{"compound": "Mo3W2", "space_group": "C2/m, No. 12", "system": "-0.75% uniaxial strain along [100]", "method": "r²SCAN", "cell length a [angstrom]": 10.02, "cell parameter along the b axis [angstrom]": 3.166, "c [angstrom]": 7.059, "calculated density [g/cm3]": 13.82, "average nearest-neighbour interatomic distance [angstrom]": 2.727, "shortest bond length from W to its first coordination sphere [angstrom]": 2.726}